* gaseous MoBr4⁻, anion of: molybdenum tetrabromide: ωB97M-V//ωB97X-D3(BJ) multiplicity of the electronic ground state 4
* gaseous Rh(dmae)⁻, anion of: (2-dimethylaminoethoxo)rhodium: ωB97M-V//ωB97X-D3(BJ) (remark: a ground state's spin is unsure) multiplicity of the electronic ground state 4
* gaseous MoCl5(CO): ωB97M-V//PBE0-D3(BJ) ground-state spin multiplicity (2S+1) 2
* gaseous NbF3, name: niobium trifluoride: ωB97M-V//ωB97X-D3(BJ) (remark: a ground state's spin is unsure) multiplicity of the electronic ground state 3
* gaseous Zn(MeCp)⁺, cation of: (methylcyclopentadienyl)zinc: ωB97M-V//ωB97X-D3(BJ) multiplicity of the electronic ground state 1
* gaseous NbBr2: ωB97M-V//PBE0-D3(BJ) ground-state spin multiplicity (2S+1) 4
* gaseous CH2⁻, anion of: methylene: ωB97M-V//ωB97X-D3(BJ) multiplicity of the electronic ground state 2
* gaseous CoCp⁺, cation of: (cyclopentadienyl)cobalt: ωB97M-V//ωB97X-D3(BJ) multiplicity of the electronic ground state 4
* gaseous Bi(SH)2⁻, anion of: bis(sulfanyl)bismuth: ωB97M-V//ωB97X-D3(BJ) multiplicity of the electronic ground state 1
* gaseous LaF⁻, anion of: lanthanum monofluoride: ωB97M-V//ωB97X-D3(BJ) multiplicity of the electronic ground state 2
* gaseous ZnMe: ωB97M-V//PBE0-D3(BJ) ground-state spin multiplicity (2S+1) 2
* gaseous SiCl2(NEtMe)⁺, cation of: dichloro(ethylmethylamido)silicon: ωB97M-V//ωB97X-D3(BJ) multiplicity of the electronic ground state 1
* gaseous WCl4(NH2)⁺, cation of: amidotetrachlorotungsten: ωB97M-V//ωB97X-D3(BJ) multiplicity of the electronic ground state 1
* gaseous HfF2Cl⁻, anion of: chlorodifluorohafnium: ωB97M-V//ωB97X-D3(BJ) multiplicity of the electronic ground state 1
* gaseous Sn(NMe2): ωB97M-V//PBE0-D3(BJ) ground-state spin multiplicity (2S+1) 2
* gaseous Ir(O)H⁻, anion of: hydridooxoiridium: ωB97M-V//ωB97X-D3(BJ) multiplicity of the electronic ground state 2